Calculated properties

- cubic Ni2Sn [Fd-3m, cubic]: r2SCAN theoretical band-gap energy 0.00 eV
- tetragonal CaTiO3: HSE06 theoretical band-gap energy 3.85 eV [experiment: CaTiO3 (Pnma): band gap 3.49 eV]